First-principles data

According to DFT-r2SCAN, Ni<sub>2</sub>Si<sub>3</sub> (space group P6<sub>3</sub>/mmc, no. 194) has a reflectance (450 nm) of 49 %, a reflectance (550 nm) of 39 %, a reflectance (633 nm) of 42 % and a reflectance (650 nm) of 43 %.

According to r2SCAN+rVV10, CaSn<sub>2</sub>Te<sub>3</sub> (space group Immm, no. 71) has an elastic constant (C44) of 15.0 GPa, an elastic constant (C55) of 55.6 GPa and an elastic constant (C66) of 15.3 GPa.

At the DFT-r2SCAN level, PdBiSb (space group P2<sub>1</sub>3, no. 198) shows a permittivity at 633 nm (ε1) of -9.5 and a permittivity at 633 nm (ε2) of 32.

According to DFT-r2SCAN, Ni<sub>4</sub>Rh (space group I4/mmm, no. 139) has a log moment slope with log volume of 0.70 and a hydrostatic bulk modulus of 224 GPa.

At the DFT-r2SCAN level, Ca<sub>2</sub>RhCuN (space group P4/mmm, no. 123) shows a width of hyperbolic range of 0.25 eV and a mean interband ε2 from 800 to 2500 nm of 16.

According to r2SCAN+rVV10, La5Y3P8 (space group R-3m) has an electrons per atom (filled shells, La 5d) of 2.0, an electrons per atom (filled shells, La 4f) of 0.2, a band centre from the Fermi level (filled shells, La 4f) of -1.28 eV, an electrons per atom (filled shells, Y 4d) of 1.8, an electrons per atom (filled shells, P 3p) of 4.0 and a band centre from the Fermi level (filled shells, P 3p) of -1.72 eV.

At the DFT-r2SCAN level, Ba<sub>2</sub>Ta<sub>2</sub>O<sub>7</sub> (space group C2/m, no. 12) shows a hole mass (at 2° from a) of 2.8 m_e, a hole mass (at 2° from the normal to the ab plane) of 3.9 m_e and a hole mass (along b) of 6.2 m_e.

According to r2SCAN + SOC, Cd<sub>3</sub>BeSe<sub>4</sub> (space group P-43m, no. 215) has a valence split off energy of 0.36 eV, a valence spin splitting of 0.00 meV and a conduction spin splitting of 0.00 meV.